Compound, Space group, Theory, Result
Ca2CuRuO6, C2, r2SCAN+U, average Bader charge of Ca 1.62 e; average Bader charge of Cu 1.40 e; average Bader charge of Ru 2.14 e; average Bader charge of O -1.13 e
Cs2PaOBr5, "I4mm, No. 107", r2SCAN+rVV10, average Bader charge of Cs 0.87 e; average Bader charge of Pa 2.59 e; average Bader charge of O -1.05 e; average Bader charge of Br -0.66 e